compound  case  theory  remark  result
amorphous HfO2 surface bearing 6.7 OH groups per nm²  tetrakis(dimethylamido)hafnium adsorbed on a full inhibitor layer of butanethiol (bound by BuSH + OH* → C4H9S* + H2O; 3.3 per nm²), lateral cell area: 1.19 nm²  transition-state theory on ωB97M-V//r2SCAN+rVV10  not checked against measurements; one patch of a glass that a learned potential made; with estimated vibrations  k_B T² d ln k_des/dT for molecular desorption at 250 °C 0.85 eV; common logarithm of k_des in s⁻¹ for the molecularly adsorbed species leaving intact at 150 °C 8.9; common logarithm of k_des in s⁻¹ for the molecularly adsorbed species leaving intact at 250 °C 10.9; common logarithm of k_des in s⁻¹ for the molecularly adsorbed species leaving intact at 350 °C 12.2
hydroxylated m-ZrO2(-111), bridging OH coverage 4.5 nm⁻²  HfCl4 adsorbed on a full inhibitor layer of aniline (bound by aniline + OH* → C6H6N* + H2O; 2.3 per nm²), lateral cell area: 1.33 nm²  transition-state theory on rev-vdW-DF2//r2SCAN+rVV10  not checked against measurements; with estimated vibrations  k_B T² d ln k_des/dT for molecular desorption at 250 °C 1.11 eV; common logarithm of k_des in s⁻¹ for the molecularly adsorbed species leaving intact at 150 °C 4.0; common logarithm of k_des in s⁻¹ for the molecularly adsorbed species leaving intact at 250 °C 6.6; common logarithm of k_des in s⁻¹ for the molecularly adsorbed species leaving intact at 350 °C 8.3
bare Ru(0001) surface  tricarbonyl(1,3-cyclohexadiene)ruthenium adsorbed on a full inhibitor layer of trimethoxy(propyl)silane (bound by Si(nPr)(OMe)3 → SiC6H15O3* + ½ H2; 1.9 per nm²), less one molecule per cell,, lateral cell area: 1.57 nm²  transition-state theory on r2SCAN+rVV10  not checked against measurements; with estimated vibrations  k_B T² d ln k_des/dT for molecular desorption at 250 °C 1.01 eV; log10(A_des / s⁻¹) for molecular desorption at 250 °C 18.1; common logarithm of k_des in s⁻¹ for the molecularly adsorbed species leaving intact at 150 °C 6.0; common logarithm of k_des in s⁻¹ for the molecularly adsorbed species leaving intact at 250 °C 8.3; common logarithm of k_des in s⁻¹ for the molecularly adsorbed species leaving intact at 350 °C 9.9
amorphous SiO2 with 4.1 OH per nm²  benzotriazole adsorbed, 1.45 nm² cell  transition-state theory on ωB97M-V//r2SCAN+rVV10  not checked against measurements; one patch of a glass that a learned potential made; the slab has a lower form  k_B T² d ln k_des/dT for molecular desorption at 250 °C 1.33 eV; common logarithm of k_des in s⁻¹ for the molecularly adsorbed species leaving intact at 150 °C 2.9; common logarithm of k_des in s⁻¹ for the molecularly adsorbed species leaving intact at 250 °C 5.9; common logarithm of k_des in s⁻¹ for the molecularly adsorbed species leaving intact at 350 °C 8.0; common logarithm of k_des in s⁻¹ for the molecularly adsorbed species leaving intact at 450 °C 9.4
bare Cu(111) surface  tetrakis(dimethylamido)hafnium adsorbed on a full inhibitor layer of 1,3-dimethylimidazol-2-ylidene (bound by IMe → C5H7N2* + ½ H2; 3.4 per nm²), lateral cell area: 1.48 nm²  transition-state theory on r2SCAN+rVV10  not checked against measurements; with estimated vibrations  k_B T² d ln k_des/dT for molecular desorption at 250 °C 0.65 eV; log10(A_des / s⁻¹) for molecular desorption at 250 °C 19.1; common logarithm of k_des in s⁻¹ for the molecularly adsorbed species leaving intact at 150 °C 11.3; common logarithm of k_des in s⁻¹ for the molecularly adsorbed species leaving intact at 250 °C 12.8
amorphous Al2O3 surface bearing 7.2 OH groups per nm²  MoO2Cl2 adsorbed on a full inhibitor layer of 1,2,4-triazole (bound by triazole + OH* → C2H2N3* + H2O; 2.7 per nm²), less one molecule per cell,, lateral cell area: 1.11 nm²  transition-state theory on HSE06-D3(BJ)//r2SCAN+rVV10  not checked against measurements; one patch of a glass that a learned potential made; the slab has a lower form; with estimated vibrations  k_B T² d ln k_des/dT for molecular desorption at 400 °C 1.55 eV; common logarithm of k_des in s⁻¹ for the molecularly adsorbed species leaving intact at 250 °C 2.1; common logarithm of k_des in s⁻¹ for the molecularly adsorbed species leaving intact at 400 °C 5.4; common logarithm of k_des in s⁻¹ for the molecularly adsorbed species leaving intact at 550 °C 7.5
bare W(110) surface  dicarbonyl(methylcyclopentadienyl)(nitrosyl)molybdenum adsorbed on a full inhibitor layer of butanethiol (bound by BuSH → C4H9* + S* + ½ H2; 2.7 per nm²), lateral cell area: 1.48 nm²  transition-state theory on r2SCAN+rVV10  not checked against measurements; with estimated vibrations  k_B T² d ln k_des/dT for molecular desorption at 250 °C 0.68 eV; log10(A_des / s⁻¹) for molecular desorption at 250 °C 17.9; common logarithm of k_des in s⁻¹ for the molecularly adsorbed species leaving intact at 150 °C 9.7; common logarithm of k_des in s⁻¹ for the molecularly adsorbed species leaving intact at 250 °C 11.3; common logarithm of k_des in s⁻¹ for the molecularly adsorbed species leaving intact at 350 °C 12.4
bare TiN(100) surface  RuO4 adsorbed on a full inhibitor layer of HCOOH (bound by HCOOH → CHO2* + ½ H2; 5.6 per nm²), less one molecule per cell,, lateral cell area: 1.78 nm²  transition-state theory on rev-vdW-DF2//r2SCAN+rVV10  not checked against measurements; with estimated vibrations  k_B T² d ln k_des/dT for molecular desorption at 250 °C 3.76 eV; common logarithm of k_des in s⁻¹ for the molecularly adsorbed species leaving intact at 150 °C -27.0; common logarithm of k_des in s⁻¹ for the molecularly adsorbed species leaving intact at 250 °C -18.4; common logarithm of k_des in s⁻¹ for the molecularly adsorbed species leaving intact at 350 °C -12.6
amorphous Si3N4 film surface with NH2 and NH site densities of 4.3 and 4.3 nm⁻², respectively  1,2,4-triazole adsorbed, lateral cell area: 1.16 nm²  transition-state theory on ωB97M-V//r2SCAN+rVV10  not checked against measurements; one patch of a glass that a learned potential made; the slab has a lower form  k_B T² d ln k_des/dT for molecular desorption at 250 °C 1.01 eV; common logarithm of k_des in s⁻¹ for the molecularly adsorbed species leaving intact at 150 °C 5.1; common logarithm of k_des in s⁻¹ for the molecularly adsorbed species leaving intact at 250 °C 7.5; common logarithm of k_des in s⁻¹ for the molecularly adsorbed species leaving intact at 350 °C 9.0; common logarithm of k_des in s⁻¹ for the molecularly adsorbed species leaving intact at 450 °C 10.1
amorphous TiO2 surface bearing 4.1 OH groups per nm²  HfCl4 adsorbed on a full inhibitor layer of acetylacetone (enol) (bound by Hacac + OH* → C5H7O2* + H2O; 2.0 per nm²), lateral cell area: 1.46 nm²  transition-state theory on optB88-vdW//r2SCAN+rVV10  not checked against measurements; one patch of a glass that a learned potential made; with estimated vibrations  k_B T² d ln k_des/dT for molecular desorption at 250 °C 1.88 eV; common logarithm of k_des in s⁻¹ for the molecularly adsorbed species leaving intact at 150 °C -4.1; common logarithm of k_des in s⁻¹ for the molecularly adsorbed species leaving intact at 250 °C 0.2; common logarithm of k_des in s⁻¹ for the molecularly adsorbed species leaving intact at 350 °C 3.1
amorphous Ta2O5 surface bearing 4.7 OH groups per nm²  bis(ethylcyclopentadienyl)ruthenium adsorbed on a full inhibitor layer of acetic acid (bound by AcOH + OH* → C2H3O2* + H2O; 3.9 per nm²), less one molecule per cell,, lateral cell area: 1.27 nm²  transition-state theory on HSE06-D3(BJ)//r2SCAN+rVV10  not checked against measurements; one patch of a glass that a learned potential made; the slab has a lower form; with estimated vibrations  k_B T² d ln k_des/dT for molecular desorption at 250 °C 1.50 eV; common logarithm of k_des in s⁻¹ for the molecularly adsorbed species leaving intact at 150 °C 0.4; common logarithm of k_des in s⁻¹ for the molecularly adsorbed species leaving intact at 250 °C 3.8; common logarithm of k_des in s⁻¹ for the molecularly adsorbed species leaving intact at 350 °C 6.1
bare Co(0001) surface  MoCl5 adsorbed on a full inhibitor layer of (dimethylamino)trimethylsilane (bound by SiMe3(NMe2) → SiC5H14N* + ½ H2; 2.0 per nm²), less one molecule per cell,, lateral cell area: 1.47 nm²  transition-state theory on r2SCAN+rVV10  not checked against measurements; with estimated vibrations  k_B T² d ln k_des/dT for molecular desorption at 400 °C 5.11 eV; log10(A_des / s⁻¹) for molecular desorption at 400 °C 17.9; common logarithm of k_des in s⁻¹ for the molecularly adsorbed species leaving intact at 250 °C -31.4; common logarithm of k_des in s⁻¹ for the molecularly adsorbed species leaving intact at 400 °C -20.4; common logarithm of k_des in s⁻¹ for the molecularly adsorbed species leaving intact at 550 °C -13.4
bare Mo(110) surface  pivalic acid adsorbed, lateral cell area: 1.12 nm²  transition-state theory on rev-vdW-DF2//r2SCAN+rVV10  this method missed its lab check on desorption  k_B T² d ln k_des/dT for molecular desorption at 250 °C 1.85 eV; common logarithm of k_des in s⁻¹ for the molecularly adsorbed species leaving intact at 150 °C -3.5; common logarithm of k_des in s⁻¹ for the molecularly adsorbed species leaving intact at 250 °C 0.8; common logarithm of k_des in s⁻¹ for the molecularly adsorbed species leaving intact at 350 °C 3.6; common logarithm of k_des in s⁻¹ for the molecularly adsorbed species leaving intact at 450 °C 5.6
amorphous WO3 with an OH density of 4.1 nm⁻², as a model of native W oxide  bis(2,4-dimethylpentadienyl)ruthenium adsorbed, lateral cell area: 1.46 nm²  transition-state theory on optB88-vdW//r2SCAN+rVV10  not checked against measurements; one patch of a glass that a learned potential made  k_B T² d ln k_des/dT for molecular desorption at 250 °C 1.20 eV; common logarithm of k_des in s⁻¹ for the molecularly adsorbed species leaving intact at 150 °C 3.5; common logarithm of k_des in s⁻¹ for the molecularly adsorbed species leaving intact at 250 °C 6.3; common logarithm of k_des in s⁻¹ for the molecularly adsorbed species leaving intact at 350 °C 8.1; common logarithm of k_des in s⁻¹ for the molecularly adsorbed species leaving intact at 450 °C 9.5
a-MoO3 with 4.1 OH/nm² (Mo native oxide model)  tris(acetylacetonato)ruthenium adsorbed, lateral cell area: 1.46 nm²  transition-state theory on rev-vdW-DF2//r2SCAN+rVV10  not checked against measurements; an electron probably moves on adsorption; one patch of a glass that a learned potential made; the adsorbed molecule is an ion  k_B T² d ln k_des/dT for molecular desorption at 250 °C 1.40 eV; common logarithm of k_des in s⁻¹ for the molecularly adsorbed species leaving intact at 150 °C 3.2; common logarithm of k_des in s⁻¹ for the molecularly adsorbed species leaving intact at 250 °C 6.4; common logarithm of k_des in s⁻¹ for the molecularly adsorbed species leaving intact at 350 °C 8.5; common logarithm of k_des in s⁻¹ for the molecularly adsorbed species leaving intact at 450 °C 10.0
Cu2O(100) with 5.6 bridging OH/nm² (model of native copper oxide)  tricarbonyl(trimethylenemethane)ruthenium adsorbed, lateral cell area: 1.43 nm²  transition-state theory on rev-vdW-DF2//r2SCAN+rVV10  not checked against measurements  k_B T² d ln k_des/dT for molecular desorption at 250 °C 0.45 eV; common logarithm of k_des in s⁻¹ for the molecularly adsorbed species leaving intact at 150 °C 11.6; common logarithm of k_des in s⁻¹ for the molecularly adsorbed species leaving intact at 250 °C 12.6